{"compound": "sodium arsenide", "space_group": "No. 194", "method": "r2SCAN with spin–orbit coupling", "remark": "The undoped crystal's own electrons and holes change the coefficient by 10 μV/K or more up to 10¹⁸ per cm³ at 600 K and up to 10¹⁹ at 900 K, and the second set's often at heavier doping and lower temperature too. Those values, of which some even have their sign reversed, hang on the gap, and on giving electrons and holes the same relaxation time. r2SCAN usually makes a gap too narrow. HSE06 gives these bands a gap of 0.66 eV", "intrinsic Seebeck coefficient along the a axis at 300 K [μV K⁻¹]": -828, "intrinsic c-axis thermopower at 300 K [μV K⁻¹]": -1007}
{"compound": "Ni₁₅Al₄Sn", "space_group": "No. 123", "method": "r2SCAN with spin–orbit coupling", "magnetocrystalline anisotropy constant [MJ/m³]": -0.034, "E_MAE [meV per magnetic atom]": -0.0035}
{"compound": "BaFe₄Ti₂O₁₁", "space_group": "No. 15", "method": "r2SCAN", "Curie temperature [K]": 331}
{"compound": "RbBe₂P₃O₁₀", "space_group": "No. 15", "system": "Rbᵢ defect, in the growth environment that most promotes this defect", "method": "r2SCAN with HSE06 band edges", "remark": "further charges may be stable", "defect formation energy at the valence band maximum (q = +1) [eV]": -1.59}
{"compound": "V₅Ga₃", "space_group": "No. 140", "method": "r2SCAN", "bandwidth of the spin-wave dispersion [meV]": 477, "maximum spin wave speed c_max [km s⁻¹]": 170}
{"compound": "Mo₂C(010) [Pbcn]/CdS(110) [F4̄3m] interface", "method": "r2SCAN+rVV10", "shortest interfacial contact distance [angstrom]": 2.18, "interface dipole Δ [eV]": -0.24}
{"compound": "Tl3Co2Cl8", "space_group": "C2/m", "method": "HSE06", "largest magnitude of the magnetisation integrated over one Co-centred atomic sphere [μ_B]": 2.98, "largest magnitude of the magnetisation integrated over one Cl-centred atomic sphere [μ_B]": 0.19}
{"compound": "Mn₃In₂O₈", "space_group": "No. 2", "method": "r2SCAN+U", "worst-axis ρ0λ [×10⁻¹⁶ Ω m²]": 198, "current spin polarization [%]": 100}
{"compound": "CrSnSe₃", "space_group": "No. 148", "method": "r2SCAN with spin–orbit coupling", "E_MAE [meV per magnetic atom]": -0.097}
{"compound": "In₇GaP₈", "space_group": "No. 216", "system": "Inᵢ defect", "method": "r2SCAN+rVV10 with HSE06 band edges", "remark": "further charges may be stable", "(+3/+2) CTL above the VBM [eV]": 0.25, "(+3/+2) CTL below the CBM [eV]": 1.15, "(+2/+1) CTL above the VBM [eV]": 0.50, "(+2/+1) CTL below the CBM [eV]": 0.90, "(+1/0) CTL above the VBM [eV]": 1.40, "(+1/0) CTL below the CBM [eV]": 0.01}
{"compound": "CaNiN", "space_group": "P4/mmm", "method": "r2SCAN", "mean Ca Bader volume [Å3]": 12.8, "mean Ni Bader volume [Å3]": 18.2, "mean N Bader volume [Å3]": 13.6}
{"compound": "Ce₅Cr₂S₁₂", "space_group": "No. 12", "method": "r2SCAN", "main component Vzz of the EFG tensor at Cr [×10²¹ V/m²]": 0.71, "EFG asymmetry (Cr)": 0.97, "magnitude of the Cr quadrupole coupling constant [MHz]": 2.57, "max. NQR freq. (Cr) [MHz]": 1.47}
{"compound": "P-3m1 Zr5Te6(10-11) on Pa-3 PtAs2(100)", "method": "r2SCAN+rVV10 with HSE06 band edges", "remark": "this method failed a lab check: a barrier's change between two metals on one substrate", "n-type Schottky barrier height [eV]": 0.25, "p-type Schottky barrier height [eV]": 0.39}
{"compound": "BaNbSbO₆", "space_group": "No. 163", "system": "W_Sb defect, in the growth environment that most promotes this defect", "method": "r2SCAN with HSE06 band edges", "remark": "further charges may be stable", "formation energy for EF in the middle of the band gap [eV]": -0.77}
{"compound": "CuIrS4", "space_group": "P21/c", "method": "r2SCAN", "magnitude of the Ir quadrupole coupling constant [MHz]": 109, "max. NQR freq. (Ir) [MHz]": 60.8}
{"compound": "gallium arsenide", "system": "Ti_Ga defect", "method": "HSE06", "(+1/0) CTL above the VBM [eV]": 0.31, "(+1/0) CTL below the CBM [eV]": 1.04, "(0/−1) CTL above the VBM [eV]": 1.17, "(0/−1) CTL below the CBM [eV]": 0.18, "lab value": "GaAs (F-43m): defect level above the valence band = 0.6 eV (for Ti, donor, substitutional, DLTS), defect level below the conduction band = 1 eV (for Ti, donor, substitutional, DLTS and capacitance transient), defect level above the valence band = 1.29 eV (for Ti, acceptor (-/0), substitutional on cation site)"}
{"compound": "Mn₂FePt₅", "space_group": "No. 65", "method": "r2SCAN with spin–orbit coupling", "orbital moment of Mn for c-axis magnetisation [μ_B]": 0.024, "orbital moment of Fe for c-axis magnetisation [μ_B]": 0.074, "orbital magnetic moment of manganese with spins along the b axis [μ_B]": 0.021, "orbital magnetic moment of iron with spins along the b axis [μ_B]": 0.070}
{"compound": "Th₂RuIr₃Si₄", "space_group": "No. 115", "method": "r2SCAN", "magnitude of the Ru quadrupole coupling constant [MHz]": 48.6, "max. NQR freq. (Ru) [MHz]": 14.6}
{"compound": "SrIrAs", "space_group": "No. 198", "method": "r2SCAN", "magnitude of the Ir quadrupole coupling constant [MHz]": 481, "max. NQR freq. (Ir) [MHz]": 240}
{"compound": "InGaIrO6", "space_group": "P-31c", "method": "r2SCAN with spin–orbit coupling", "local orbital moment on Ir with [0.35 0 1] as the spin quantisation axis [μ_B]": -0.017, "local orbital moment on O with [0.35 0 1] as the spin quantisation axis [μ_B]": 0.009, "Ir orbital magnetic moment (spin quantization axis along [120]) [μ_B]": -0.003}
{"compound": "ZrRu(110) [Pm3̄m]/Pb₂ZrTiO₆(100) [I4mm] [perovskite (110)]", "method": "r2SCAN+rVV10 with HSE06 band edges", "remark": "this method failed a lab check: a barrier's change between two metals on one substrate", "n-type Schottky barrier height [eV]": 0.53, "p-type Schottky barrier height [eV]": 2.58}
{"compound": "Mg₂Si₂As₃P", "space_group": "No. 5", "method": "r2SCAN", "one-dimensional r.m.s. amplitude of vibration of magnesium atoms at 298 K [angstrom]": 0.112, "one-dimensional r.m.s. amplitude of vibration of silicon atoms at 298 K [angstrom]": 0.086, "one-dimensional r.m.s. amplitude of vibration of arsenic atoms at 298 K [angstrom]": 0.092, "one-dimensional r.m.s. amplitude of vibration of phosphorus atoms at 298 K [angstrom]": 0.091}
{"compound": "BaPtAuBiSb", "space_group": "No. 11", "method": "r2SCAN+rVV10", "main component Vzz of the EFG tensor at Pt [×10²¹ V/m²]": -10.2, "EFG asymmetry (Pt)": 0.01}
{"compound": "PuNI", "space_group": "No. 129", "method": "r2SCAN+rVV10", "main component Vzz of the EFG tensor at N [×10²¹ V/m²]": -0.65, "EFG asymmetry (N)": 0.54, "magnitude of the N quadrupole coupling constant [MHz]": 0.322, "max. NQR freq. (N) [MHz]": 0.285, "main component Vzz of the EFG tensor at I [×10²¹ V/m²]": -1.20, "EFG asymmetry (I)": 0.19}